Calculated properties

| Crystal | Theory | Result |
|---|---|---|
| reaction of F(H3C)(H3SiO)Si-OSiH3 with one HF molecule | OrbMol (a learned potential, on PBE0 structures) | energy barrier 0.730 eV; net energy change on reaction -0.177 eV |
| atom of arsenic moving across linkage 21 (Si²⁺-O-Si⁴⁺, bond angle of 148 degrees) in model A of the interface between Si(001) and SiO2 | PET-MAD (a learned potential) | E_final − E_initial for the jump 0.530 eV; hopping barrier 1.02 eV |